Calculated properties

Im-3m Mo(100) on P6/mmm BaAg5(10-10) | r²SCAN+rVV10 | work per unit area to separate the interface into two free surfaces 2.73 J m-2 | closest atomic contact across the interface 2.66 angstrom | contact potential difference -0.144 eV
tetragonal CaMoO4(001)/cubic Si(100) interface | r²SCAN+rVV10 | work per unit area to separate the interface into two free surfaces 1.47 J m-2 | closest atomic contact across the interface 1.65 angstrom | interface dipole barrier -0.286 eV